| crystal | symmetry | method | remark | net magnetic moment μ [μ_B/atom] |
|---|---|---|---|---|
| Ti3CSb | Cmcm, orthorhombic | r²SCAN | - | 0.0 |
| chromium titanium tantalum oxide CrTiTaO6 | P4_2nm, tetragonal | r²SCAN | - | 0.0 |
| scandium nickel hydride ScNi4H4 | I4/m, tetragonal | r²SCAN | - | 0.0 |
| C49 hafnium disilicide | - | PBEsol | - | 0.0 |
| scandium titanium oxide ScTi3O | Pm-3m, cubic | r²SCAN | - | 0.0 |
| Sr2IrO5 | Pnma | r2SCAN+rVV10 | - | 0.0 |
| strontium orthotellurate (Sr3TeO6) | R-3, rhombohedral | PBEsol | - | 0.0 |
| Ca2Ag12Al5 | R-3m | r²SCAN | - | 0.0 |
| niobium diselenide (NbSe2) | C2/m, monoclinic | r2SCAN+rVV10 | - | 0.0 |
| MnGaF5 | C2/c | r2SCAN+rVV10 | - | 0.0 |
| Fe7Al | P4/mmm | r²SCAN | - | 2.2 |
| yttrium molybdenum fluoride Y11MoF36 | P1, triclinic | r²SCAN | the magnetic order is undecided | 0.1 |
| SrCaCrNbO6 | Pc, monoclinic | r2SCAN+U | - | 0.0 |
| Cu5Ge2Se7 | C2, monoclinic | r²SCAN | - | 0.0 |
| Si2Se | Cmcm | r2SCAN+rVV10 | - | 0.0 |
| Ca3Au3In | Pnma | r²SCAN | - | 0.0 |
| barium hafnium molybdenum oxide Ba24Hf5MoO36 | P-3, trigonal | r²SCAN | the magnetic order is undecided | 0.0 |
| cadmium beryllium niobium telluride Cd31Be8NbTe40 | P1, triclinic | r2SCAN+rVV10 | the magnetic order is undecided | 0.0 |
| ScZnGa2 | P4/mmm | r²SCAN | - | 0.0 |
| CrSe2 | P-3m1 | vdW-DF-cx | - | 0.0 |
| Zr15GeO32 | P1, triclinic | r2SCAN0 | - | 0.0 |
| copper magnesium indium telluride CuMgInTe3 | I-42d, tetragonal | r²SCAN | - | 0.0 |
| L12 Ni3Ge | - | r²SCAN | the magnetic order is undecided | 0.0 |
| Na2ZnGeS4 | I-4 | r²SCAN | - | 0.0 |